{"compound": "amorphous 49.3In₂O₃-41.8HfO₂-9ZnO (mol%)", "method": "r²SCAN+rVV10", "remark": "a learned potential made the glass", "Cahill minimum lattice thermal conductivity at room temperature [W/m·K]": 0.87, "Cahill–Pohl κ_min(T → ∞) [W/m·K]": 0.96, "longitudinal speed of sound [km/s]": 4.78, "transverse acoustic velocity [km/s]": 2.38}